Calculated properties

α-quartz SiO2 [P3221], interstitial Au, net spin 1 μB at charge 0 and 0 μB at charge -1, in a metastable form at charge 0
functional: HISS
remark: one charge is never the lowest (negative U)
configuration coordinate displacement ΔQ for the 0/-1 transition: 3.16 amu^½ Å
maximum atomic displacement between charge states 0 and -1: 0.24 Å

4H-SiC, Au(i) defect, net spin moment: 1 μB for charge +2, 0 μB for charge +1, metastable defect configuration for charge +1
functional: r2SCAN
configuration coordinate displacement ΔQ for the +2/+1 transition: 1.36 amu^½ Å
maximum atomic displacement between charge states +2 and +1: 0.10 Å